crystal & symmetry & system & theory & remark & result \\
\hline
Lu2Cu2SrPbS6 & Amm2 & - & HISS & - & calculated E_gap 2.93 eV \\
trigonal C3SiTaV & P3m1, no. 156 & - & DFT-PBEsol & - & volume 11.8 Å³ per atom \\
Ag5Pd3Al & Imm2 & +1.2% biaxial strain in the (010) plane & OFR2 & - & N(E) within ~0.2 eV of EF 0.300 states/eV per atom \\
tetragonal In3Mn2 & P4/m, no. 83 & - & HISS & not the ground state & calculated E_gap 0.00 eV \\
tetragonal Al2CoIr & P4/mmm, no. 123 & on the lattice of IrCoGa2 & DFT-r2SCAN & - & average nearest-neighbor distance 2.527 angstrom; avg. NN distance at the Al site (14 neighbors) 2.721 angstrom \\
tetragonal Co2PtW & I-4m2, no. 119 & spins ferromagnetic & DFT-PBEsol & - & volume 12.6 Å³ per atom \\
orthorhombic CoCuFeGeSn & Pmma, no. 51 & spins up-up-down-down & DFT-r2SCAN & - & net magnetization 0.00 μ_B/atom \\
hexagonal Ca2CuP2Pd & P-6m2, no. 187 & - & SCAN & - & ΔEf -1.06 eV per atom \\